Calculated properties

Task: estimate the r2SCAN result for CrNiPdPt in I-4m2, #119.
Answer: elastic constant (C11) 272 GPa, elastic constant (C12) 139 GPa, elastic constant (C13) 153 GPa, elastic constant (C33) 259 GPa, elastic constant (C44) 122 GPa and elastic constant (C66) 118 GPa